{"formula": "ScCu5Al2", "sg": "P4/mmm", "xc": "r²SCAN", "ħω_p [eV]": 5.09, "rms Fermi velocity ⟨v_F²⟩^(1/2) [×10⁵ m/s]": 6.38, "ρλ [×10⁻¹⁶ Ω m²]": 13.0, "lowest plasma frequency ω_p [eV]": 4.72, "Drude plasma energy (maximum over directions) [eV]": 5.27, "figure of merit ρλ along the optimal transport axis [×10⁻¹⁶ Ω m²]": 12.7}
{"formula": "CuIr3Sn4Sr2", "sg": "P-4m2", "xc": "r²SCAN", "ħω_p [eV]": 3.82, "rms Fermi velocity ⟨v_F²⟩^(1/2) [×10⁵ m/s]": 4.50, "ρλ [×10⁻¹⁶ Ω m²]": 16.2, "lowest plasma frequency ω_p [eV]": 2.27, "Drude plasma energy (maximum over directions) [eV]": 4.39, "figure of merit ρλ along the optimal transport axis [×10⁻¹⁶ Ω m²]": 12.4}
{"formula": "As2AuNSr6", "sg": "P21/c", "xc": "r²SCAN+rVV10", "ħω_p [eV]": 0.45, "rms Fermi velocity ⟨v_F²⟩^(1/2) [×10⁵ m/s]": 1.56, "ρλ [×10⁻¹⁶ Ω m²]": 404, "lowest plasma frequency ω_p [eV]": 0.31, "Drude plasma energy (maximum over directions) [eV]": 0.63, "figure of merit ρλ along the optimal transport axis [×10⁻¹⁶ Ω m²]": 229}
{"formula": "CoGe3Y", "sg": "Cmmm", "xc": "r²SCAN", "ħω_p [eV]": 3.68, "rms Fermi velocity ⟨v_F²⟩^(1/2) [×10⁵ m/s]": 4.27, "ρλ [×10⁻¹⁶ Ω m²]": 16.4, "lowest plasma frequency ω_p [eV]": 2.86, "Drude plasma energy (maximum over directions) [eV]": 4.04, "figure of merit ρλ along the optimal transport axis [×10⁻¹⁶ Ω m²]": 13.7}
{"formula": "AsTaZr", "sg": "I4/mmm", "xc": "r²SCAN", "ħω_p [eV]": 4.29, "rms Fermi velocity ⟨v_F²⟩^(1/2) [×10⁵ m/s]": 5.39, "ρλ [×10⁻¹⁶ Ω m²]": 15.0, "lowest plasma frequency ω_p [eV]": 3.43, "Drude plasma energy (maximum over directions) [eV]": 4.66, "figure of merit ρλ along the optimal transport axis [×10⁻¹⁶ Ω m²]": 13.2}
{"formula": "elemental gallium (Ga)", "sg": "Cmcm", "xc": "r²SCAN", "ħω_p [eV]": 10.65, "rms Fermi velocity ⟨v_F²⟩^(1/2) [×10⁵ m/s]": 16.0, "ρλ [×10⁻¹⁶ Ω m²]": 7.25, "lowest plasma frequency ω_p [eV]": 9.63, "Drude plasma energy (maximum over directions) [eV]": 12.12, "figure of merit ρλ along the optimal transport axis [×10⁻¹⁶ Ω m²]": 5.66}
{"formula": "ZrCoRhIn", "sg": "F-43m", "xc": "r²SCAN", "ħω_p [eV]": 3.37, "rms Fermi velocity ⟨v_F²⟩^(1/2) [×10⁵ m/s]": 4.80, "ρλ [×10⁻¹⁶ Ω m²]": 21.1}
{"formula": "As2CaLi4P2Yb2", "sg": "Immm", "xc": "r²SCAN", "ħω_p [eV]": 0.97, "rms Fermi velocity ⟨v_F²⟩^(1/2) [×10⁵ m/s]": 1.10, "ρλ [×10⁻¹⁶ Ω m²]": 101, "lowest plasma frequency ω_p [eV]": 0.17, "Drude plasma energy (maximum over directions) [eV]": 1.54, "figure of merit ρλ along the optimal transport axis [×10⁻¹⁶ Ω m²]": 53.2}
{"formula": "BiInMg2", "sg": "P4/mmm", "xc": "r²SCAN+rVV10", "ħω_p [eV]": 7.54, "rms Fermi velocity ⟨v_F²⟩^(1/2) [×10⁵ m/s]": 13.4, "ρλ [×10⁻¹⁶ Ω m²]": 12.0, "lowest plasma frequency ω_p [eV]": 7.39, "Drude plasma energy (maximum over directions) [eV]": 7.61, "figure of merit ρλ along the optimal transport axis [×10⁻¹⁶ Ω m²]": 12.0}
{"formula": "ZrCuGa", "sg": "P63/mmc", "xc": "r²SCAN", "ħω_p [eV]": 4.49, "rms Fermi velocity ⟨v_F²⟩^(1/2) [×10⁵ m/s]": 4.09, "ρλ [×10⁻¹⁶ Ω m²]": 11.0, "lowest plasma frequency ω_p [eV]": 4.36, "Drude plasma energy (maximum over directions) [eV]": 4.74, "figure of merit ρλ along the optimal transport axis [×10⁻¹⁶ Ω m²]": 9.08}
{"formula": "IrLa", "sg": "Cmcm", "xc": "r²SCAN", "ħω_p [eV]": 2.05, "rms Fermi velocity ⟨v_F²⟩^(1/2) [×10⁵ m/s]": 4.62, "ρλ [×10⁻¹⁶ Ω m²]": 59.8, "lowest plasma frequency ω_p [eV]": 1.42, "Drude plasma energy (maximum over directions) [eV]": 2.86, "figure of merit ρλ along the optimal transport axis [×10⁻¹⁶ Ω m²]": 34.4}
{"formula": "BiInSn2", "sg": "P4/mmm", "xc": "r²SCAN+rVV10", "ħω_p [eV]": 7.44, "rms Fermi velocity ⟨v_F²⟩^(1/2) [×10⁵ m/s]": 11.0, "ρλ [×10⁻¹⁶ Ω m²]": 10.5, "lowest plasma frequency ω_p [eV]": 7.11, "Drude plasma energy (maximum over directions) [eV]": 8.07, "figure of merit ρλ along the optimal transport axis [×10⁻¹⁶ Ω m²]": 9.32}
{"formula": "iron monoaluminide (FeAl)", "sg": "P4/mmm", "xc": "r²SCAN", "ħω_p [eV]": 4.71, "rms Fermi velocity ⟨v_F²⟩^(1/2) [×10⁵ m/s]": 4.66, "ρλ [×10⁻¹⁶ Ω m²]": 10.6, "lowest plasma frequency ω_p [eV]": 4.58, "Drude plasma energy (maximum over directions) [eV]": 4.97, "figure of merit ρλ along the optimal transport axis [×10⁻¹⁶ Ω m²]": 9.54}
{"formula": "BLaMn2Si2", "sg": "P4/mmm", "xc": "r²SCAN", "ħω_p [eV]": 3.69, "rms Fermi velocity ⟨v_F²⟩^(1/2) [×10⁵ m/s]": 5.27, "ρλ [×10⁻¹⁶ Ω m²]": 19.8, "lowest plasma frequency ω_p [eV]": 3.52, "Drude plasma energy (maximum over directions) [eV]": 4.00, "figure of merit ρλ along the optimal transport axis [×10⁻¹⁶ Ω m²]": 15.2}
{"formula": "AsPPt2Rb4", "sg": "Amm2", "xc": "r²SCAN+rVV10", "ħω_p [eV]": 1.76, "rms Fermi velocity ⟨v_F²⟩^(1/2) [×10⁵ m/s]": 4.28, "ρλ [×10⁻¹⁶ Ω m²]": 75.0, "lowest plasma frequency ω_p [eV]": 0.20, "Drude plasma energy (maximum over directions) [eV]": 2.98, "figure of merit ρλ along the optimal transport axis [×10⁻¹⁶ Ω m²]": 26.3}
{"formula": "Ge2Rh2Tb", "sg": "I4/mmm", "xc": "r²SCAN", "ħω_p [eV]": 4.06, "rms Fermi velocity ⟨v_F²⟩^(1/2) [×10⁵ m/s]": 4.59, "ρλ [×10⁻¹⁶ Ω m²]": 16.2, "lowest plasma frequency ω_p [eV]": 3.41, "Drude plasma energy (maximum over directions) [eV]": 5.11, "figure of merit ρλ along the optimal transport axis [×10⁻¹⁶ Ω m²]": 11.2}
{"formula": "AsS3Sc6Se2", "sg": "C2/m", "xc": "r²SCAN", "ħω_p [eV]": 3.66, "rms Fermi velocity ⟨v_F²⟩^(1/2) [×10⁵ m/s]": 4.69, "ρλ [×10⁻¹⁶ Ω m²]": 18.4, "lowest plasma frequency ω_p [eV]": 2.96, "Drude plasma energy (maximum over directions) [eV]": 3.98, "figure of merit ρλ along the optimal transport axis [×10⁻¹⁶ Ω m²]": 15.9}
{"formula": "Ca5Ag", "sg": "Pnma", "xc": "r²SCAN", "ħω_p [eV]": 2.54, "rms Fermi velocity ⟨v_F²⟩^(1/2) [×10⁵ m/s]": 3.01, "ρλ [×10⁻¹⁶ Ω m²]": 24.8, "lowest plasma frequency ω_p [eV]": 2.47, "Drude plasma energy (maximum over directions) [eV]": 2.64, "figure of merit ρλ along the optimal transport axis [×10⁻¹⁶ Ω m²]": 23.7}
{"formula": "Ga2In6Sn", "sg": "C2/m", "xc": "r²SCAN", "ħω_p [eV]": 7.37, "rms Fermi velocity ⟨v_F²⟩^(1/2) [×10⁵ m/s]": 10.8, "ρλ [×10⁻¹⁶ Ω m²]": 10.6, "lowest plasma frequency ω_p [eV]": 5.98, "Drude plasma energy (maximum over directions) [eV]": 8.24, "figure of merit ρλ along the optimal transport axis [×10⁻¹⁶ Ω m²]": 8.74}
{"formula": "Ir3Mn2Rh3", "sg": "Pmmm", "xc": "r²SCAN", "ħω_p [eV]": 4.49, "rms Fermi velocity ⟨v_F²⟩^(1/2) [×10⁵ m/s]": 3.41, "ρλ [×10⁻¹⁶ Ω m²]": 9.11, "lowest plasma frequency ω_p [eV]": 4.16, "Drude plasma energy (maximum over directions) [eV]": 4.65, "figure of merit ρλ along the optimal transport axis [×10⁻¹⁶ Ω m²]": 8.53}
{"formula": "AgSn3Sr", "sg": "Cmcm", "xc": "r²SCAN", "ħω_p [eV]": 5.24, "rms Fermi velocity ⟨v_F²⟩^(1/2) [×10⁵ m/s]": 9.99, "ρλ [×10⁻¹⁶ Ω m²]": 19.5, "lowest plasma frequency ω_p [eV]": 2.32, "Drude plasma energy (maximum over directions) [eV]": 6.49, "figure of merit ρλ along the optimal transport axis [×10⁻¹⁶ Ω m²]": 13.1}
{"formula": "Cu3La2P4Pd", "sg": "P-4m2", "xc": "r²SCAN", "ħω_p [eV]": 3.96, "rms Fermi velocity ⟨v_F²⟩^(1/2) [×10⁵ m/s]": 5.81, "ρλ [×10⁻¹⁶ Ω m²]": 20.4, "lowest plasma frequency ω_p [eV]": 1.97, "Drude plasma energy (maximum over directions) [eV]": 4.65, "figure of merit ρλ along the optimal transport axis [×10⁻¹⁶ Ω m²]": 15.5}
{"formula": "YMg", "sg": "Cmmm", "xc": "r²SCAN", "ħω_p [eV]": 1.64, "rms Fermi velocity ⟨v_F²⟩^(1/2) [×10⁵ m/s]": 2.22, "ρλ [×10⁻¹⁶ Ω m²]": 45.0, "lowest plasma frequency ω_p [eV]": 1.46, "Drude plasma energy (maximum over directions) [eV]": 1.83, "figure of merit ρλ along the optimal transport axis [×10⁻¹⁶ Ω m²]": 35.4}
{"formula": "CuLa3Ni8", "sg": "R3m", "xc": "r²SCAN", "ħω_p [eV]": 1.76, "rms Fermi velocity ⟨v_F²⟩^(1/2) [×10⁵ m/s]": 1.80, "ρλ [×10⁻¹⁶ Ω m²]": 30.4, "lowest plasma frequency ω_p [eV]": 1.57, "Drude plasma energy (maximum over directions) [eV]": 1.84, "figure of merit ρλ along the optimal transport axis [×10⁻¹⁶ Ω m²]": 27.8}